Calculated properties

Formula, Symmetry, Case, Method, Remark, Calculated E_gap [eV]
RhCo4, I4/mmm, "(110) slab, 3.6 Å thick layer", PBEsol, -, 0.00
SrLaZn2Si2, P-3m1, "(11-20) slab, 8.4 Å thick layer", HSE06, -, 0.00
NiCuS4, C2/c, "nanosheet, 1-layer-thick film", HISS, "doubtful: the k-points may have missed a band edge, or a crossing of bands", 0.21
Li2PdBr6, P-31m, "sheet, 2 layers", LDA, -, 1.25
Mn4GaAl, -, "slab model of the (100) surface, ~8 Å thick ({110} of the parent tetragonal lattice), outermost Al replaced by Si", HSE06, -, 0.00
EuAgCuGe2, F222, -, HSE06, -, 0.00
CaAu2Si2, Fmmm, -, mBEEF, -, 0.00
Ba2TaS2Se2, I4/mmm, "(100) slab, 11.9 Å thick layer", HSEsol, -, 0.00